Computed values

DFT-r2SCAN run on purple plague (AuAl2) in Fm-3m, (331) slab finished: work function Φ = 4.48 eV
DFT-r2SCAN run on Hf2GaSb3 (hafnium gallium antimonide) in P-4m2, (111) slab finished: work function Φ = 4.44 eV
r2SCAN+rVV10 run on Sc5Te4 in I4/m, (110) surface finished: work function Φ = 3.33 eV
DFT-r2SCAN run on PaZrCo intermetallic in P4/mbm, (211) slab, treated as non-magnetic finished: work function Φ = 3.69 eV
DFT-r2SCAN run on La3Tl intermetallic in Pm-3m, (211) slab finished: work function Φ = 2.95 eV
DFT-r2SCAN run on Hf3Se (hafnium selenide) in Cmcm, (130) slab finished: work function Φ = 3.86 eV
DFT-r2SCAN run on YFeSi2 in P21/m, (001) surface finished: work function Φ = 4.55 eV
DFT-r2SCAN run on Ni5Si2 (nickel silicide) in Cccm, (021) slab, treated as non-magnetic finished: work function Φ = 4.93 eV
r2SCAN+rVV10 run on CaAl5 intermetallic in P6/mmm, (11-22) slab finished: work function Φ = 4.03 eV
DFT-r2SCAN run on Pd2CuGa6 in P-3m1, (10-10) surface finished: work function Φ = 4.25 eV
DFT-r2SCAN run on BaPtIn2 intermetallic in Cmcm, (130) slab finished: work function Φ = 3.37 eV
DFT-r2SCAN run on CaMg3Cu intermetallic in Pnma, (212) slab finished: work function Φ = 3.50 eV